DFT results

Crystal	Space group	Functional	Result
BaSrAg2As2	P-3m1	r²SCAN+rVV10	hole mass (in the ab plane) 0.13 m_e; hole mass (along c) 0.80 m_e
LaRh6Y5	Immm, #71	r2SCAN	electrons per atom (filled shells, La 5d) 2.3; band centre from the Fermi level (filled shells, La 5d) -2.65 eV; electrons per atom (filled shells, La 4f) 0.2; band centre from the Fermi level (filled shells, La 4f) -2.07 eV; electrons per atom (filled shells, Y 4d) 1.9; band centre from the Fermi level (filled shells, Y 4d) -2.50 eV
Ba2Ga3GeIn4	P-4m2, #115	r2SCAN	wavelength (dip in reflectance) 660 nm; reflectance (dip in reflectance) 58 %
CaO6TeZr	P312, #149	r2SCAN	nearest neighbours (Te–O) 1.93 Å; nearest neighbours (Zr–O) 2.10 Å; nearest neighbours (Ca–O) 2.42 Å
C20H16Cl2N2O4Zn2	P-1, #2	r²SCAN+rVV10	quadrupole coupling size (Zn) 11.8 MHz; highest NQR line (Zn) 3.50 MHz; field gradient Vzz (Cl) 11.5 ×10²¹ V/m²; field gradient's asymmetry (Cl) 0.07; quadrupole coupling size (Cl) 22.7 MHz; highest NQR line (Cl) 11.3 MHz
Ir5PSc	P4/mmm, #123	r2SCAN	field gradient Vzz (Sc) -0.60 ×10²¹ V/m²; field gradient's asymmetry (Sc) 0.00; quadrupole coupling size (Sc) 3.17 MHz; highest NQR line (Sc) 0.679 MHz; field gradient Vzz (P) 2.39 ×10²¹ V/m²; field gradient's asymmetry (P) 0.00
MnNiO7P2	C2, #5	r²SCAN+U	nearest neighbours (P–O) 1.51 Å; nearest neighbours (Ni–O) 2.06 Å; nearest neighbours (Mn–O) 2.12 Å
hcp Fe	P63/mmc	r2SCAN	nearest neighbours (Fe–Fe) 2.53 Å
EuNb8O14	Pbam, #55	r2SCAN	energy of formation -2.76 eV/atom
AsO6PtRa	P312, #149	r2SCAN	energy of formation -1.49 eV/atom
P5TeY6	C2/m, #12	r2SCAN	permittivity at 633 nm (ε1) 11; permittivity at 633 nm (ε2) 7.0
AlRuSc4	C2/c, #15	r2SCAN	width of hyperbolic range 0.00 eV; mean interband ε2 from 800 to 2500 nm 38